Compound & Symmetry & experimental value & Method & Superconducting Tc within the isotropic approximation to Eliashberg theory [K] \\
\hline
LaYRh6H2 & Fm-3m & - & isotropic Eliashberg theory in PBEsol & 0.5 \\
PdSrP & P6₃/mmc, hexagonal & - & isotropic Eliashberg theory in PBEsol & 1.0 \\
AuLaSi & I4₁md, tetragonal & - & isotropic Eliashberg theory in PBEsol & 3.4 \\
Sn₃InBa & I4mm, tetragonal & - & isotropic Eliashberg theory in PBEsol & 1.5 \\
OsRuLu₄ & Cmmm, orthorhombic & - & isotropic Eliashberg theory in PBEsol & 0.0 \\
MoSi2-type PdZr₂ & I4/mmm, tetragonal & - & isotropic Eliashberg theory in r2SCAN & 0.3 \\
IrRh₄Sr₂B₄ & Fmmm, orthorhombic & - & isotropic Eliashberg theory in r2SCAN & 3.8 \\
AuSrSi & P6̄m2, hexagonal & - & isotropic Eliashberg theory in PBEsol & 0.8 \\
BeTc₂ & I4/mcm, tetragonal & - & isotropic Eliashberg theory in PBEsol & 1.6 \\
Zr3Ru & P4/mmm & - & isotropic Eliashberg theory in PBEsol & 1.7 \\
TlAcLa₂ & P4/mmm, tetragonal & - & isotropic Eliashberg theory in PBEsol & 9.2 \\
Au₂BaSi₂ & I4/mmm, tetragonal & - & isotropic Eliashberg theory in r2SCAN & 1.9 \\
ZrScN & R3m, rhombohedral & - & isotropic Eliashberg theory in PBEsol & 0.0 \\
Be₂W₃B₂ & Immm, orthorhombic & - & isotropic Eliashberg theory in PBEsol & 0.5 \\
LaPdIn & P-62m & - & isotropic Eliashberg theory in r2SCAN & 7.7 \\
Hg₂LuLi & Fm3̄m, cubic & - & isotropic Eliashberg theory in PBEsol & 1.8 \\
InCu₄Zr & F4̄3m, cubic & - & isotropic Eliashberg theory in PBEsol & 0.2 \\
ZnRh₃Ac₂ & R3̄m, rhombohedral & - & isotropic Eliashberg theory in PBEsol & 0.3 \\
MoNb₂Si₂ & P4/mbm, tetragonal & - & isotropic Eliashberg theory in r2SCAN & 2.3 \\
anti-NiAs-type NbN & - & NbN (Fm-3m): superconducting temperature 16 K (zero field) & isotropic Eliashberg theory in PBEsol & 0.0 \\
InNbTi₂ & Fm3̄m, cubic & - & isotropic Eliashberg theory in PBEsol & 0.3 \\
ReNbSi & P6̄2m, hexagonal & ReNbSi (phase not stated): superconducting temperature 5.1 K & isotropic Eliashberg theory in PBEsol & 7.3 \\
Al₂SrSi₂ & I4/mmm, tetragonal & Al2SrSi2 (122 type): superconducting temperature 4.6 K (synthesized at high pressure) & isotropic Eliashberg theory in r2SCAN & 0.0 \\
Sn₂LiP₂ & R3̄m, rhombohedral & - & isotropic Eliashberg theory in r2SCAN & 2.7 \\